Computed values

crystal  space group  system  functional  remark  result
GaAl2PSb2  Cm  (010) surface, 10.5 Å film  WC  -  ionisation energy 5.01 eV
(100) orthorhombic Cs₂SnBrI₃ surface  Immm  film 14.4 angstroms in thickness  rMS-RPBEl  -  ionisation energy 4.39 eV
Ta2Cr2MoFe  C2/m  -  DFT-r2SCAN  doubtful  average volume per atom 14.5 Å3/atom
cubic TaRhCuGa  F4̄3m  -  HISS  -  computed lowest direct bandgap 1.609 eV
Gd2S3  Pnma  (001) surface, 15.1 Å film  HSE12  -  ionisation energy 5.05 eV
rhombohedral Pb₂CGe  R3m  -  DFT-r2SCAN  -  density of electronic states g(E) within roughly 0.4 eV on either side of the Fermi level 0.244 states/eV per atom
monoclinic AsSeCl  C2/m  2D form, 2 layers thick  r2SCAN+D3(BJ)  -  ionisation energy 6.18 eV
hexagonal CaIrO₃ (calcium iridate)  P6₃22  Pt_Ir defect, 1 out of 6  DFT-r2SCAN  -  lattice constant a 5.486 Å; unit-cell edge length c 5.200 Å; average distance from the impurity site to the 6 nearest atoms 2.039 Å; change in average atomic volume 0.370 %